Simulation summary

compound & space group & system & functional & remark & result \\
\hline
hexagonal SrRu$_2$O$_6$ & P6$_3$/mcm & - & DFT-PBEsol & - & E$_f$ -1.5 eV atom⁻¹ \\
monoclinic Ca$_2$LaYGa$_4$SiGe$_3$ & Cm & - & MACE-MPA-0 (machine-learned potential) & - & shear modulus (VRH average) 38.34 GPa; modulus of elasticity (Hill average) 94.28 GPa; highest Gamma-point phonon wavenumber of the calculated cell 306.5 cm^-1; ΔH$_{mix}$ relative to Ca$_2$LaYGa$_4$Si$_4$ (C2/m) and Ca$_2$LaYGa$_4$Ge$_4$ (C2/m) -1.083 meV atom⁻¹; Voigt-Reuss-Hill Poisson ratio ν$_{VRH}$ 0.230; longitudinal wave velocity of the polycrystalline aggregate 4.633 km/s \\
G-phase Ti$_6$Co$_7$Al$_{16}$ & - & Sc atom occupying a Ti lattice site, substitution level 1/6 & DFT-PBEsol & - & DOS near E$_F$ (about ±0.4 eV) 0.728 states/eV per atom; spin polarization near the Fermi level -3.13 %; total magnetic moment per cell 2.159 Bohr magnetons; maximum spin magnetic moment on a single atom 0.230 Bohr magnetons \\
orthorhombic Sr$_2$GeTe$_4$ & Ama2 & I atom occupying a Te lattice site (site 3 of 3), substitution level 1/16 & DFT (LDA) & doubtful: it includes the strain energy of another functional's geometry & ΔE$_{sub}$ -0.5 eV \\
(010) monoclinic Pb$_4$SnSTe$_4$ surface & Cm & 4.6 Å slab & hybrid DFT (HSE06) & - & calculated direct band gap 1.643 eV \\
MoAl & P4/nmm & (100) surface, 8.0 Å film & HSEsol & - & calculated E$_{gap}$ 0.0 eV \\
hexagonal BaCuBi & P$\bar{6}$m2 & neutral Bi on the Cu site, simulation box of 24 atoms & optB88-vdW & - & DOS near E$_F$ (about ±0.4 eV) 0.229 states/eV per atom \\
Mg2Cd3SSe4 & Cm & neutral S interstitial, 30-atom cell, from the pure elements & DFT-PBEsol & - & formation enthalpy 0.9 eV \\